Simulation summary

DFT (PBEsol) run on alpha-WB (I41/amd), (001) surface finished: surface energy = 3.0 J/m2
DFT (r2SCAN) run on Zr5AgIn2 (Cmmm), (010) surface finished: surface energy = 1.7 J/m2
DFT (r2SCAN) run on niobium(IV) oxide (P2_1/c, No. 14), (1 0 1)-oriented surface finished: surface energy = 1.4 J/m2
DFT (r2SCAN) run on bcc vanadium metal, (3 1 0)-oriented surface finished: surface energy = 2.7 J/m2 [experimental value: V (bcc, Im-3m): mean surface energy 2.5 J/m²]
DFT (r2SCAN) run on Ru7Hf4As6 (Im-3m, No. 229), (2 1 1)-oriented surface finished: surface energy = 1.6 J/m2
DFT (r2SCAN) run on InHgK3TeS3 (P2_1/c, No. 14), (1 1 -1)-oriented surface (remark: perhaps lowered by a distortion) finished: surface energy = 0.2 J/m2
DFT (r2SCAN) run on RhPdAl2 (Pmma), (001) surface finished: surface energy = 1.3 J/m2
DFT (r2SCAN) run on Th2Ca2Ge3 (I2_13, No. 199), (3 0 1)-oriented surface finished: surface energy = 1.1 J/m2
DFT (r2SCAN) run on Ni6Co6MnB (R-3, No. 148), (11-20)-oriented surface finished: surface energy = 2.3 J/m2
DFT (r2SCAN) run on Y5Si3C (P6_3/mcm, No. 193), (0001)-oriented surface finished: surface energy = 1.1 J/m2
DFT (r2SCAN) run on In3CdGeN5 (P2_1, No. 4), (1 0 -2)-oriented surface finished: surface energy = 1.4 J/m2
DFT (r2SCAN) run on CuBe3 (R3m), (01-12) surface finished: surface energy = 2.4 J/m2